Computed values

tetragonal NiCuAs (nickel copper arsenide) (P4/nmm) was studied in PBEsol, where its product of resistivity and electron mean free path along the c direction equals 9.153 10⁻¹⁶ Ω m².